Rh (metallic rhodium) [Fm3̄m], pulled along [111] under a steady isostatic pressure of 8 GPa, otherwise free to deform, stress and strain zeroed after pressurization by DFT (r2SCAN) (remark: run without spin, though a magnetic state lies lower at the highest stress; past the first instability in r2SCAN) => distance between the Rh-Rh neighbours that the load stretches most (at 10% tensile strain) 2.830 Å, distance between the Rh-Rh neighbours that the load stretches most (at 12.5% tensile strain) 2.873 Å, distance between the Rh-Rh neighbours that the load stretches most (at 15% tensile strain) 2.917 Å, distance between the Rh-Rh neighbours that the load stretches most (at 17.5% tensile strain) 2.961 Å, distance between the Rh-Rh neighbours that the load stretches most (at 20% tensile strain) 3.006 Å, distance between the Rh-Rh neighbours that the load stretches most (at 22.5% tensile strain) 3.052 Å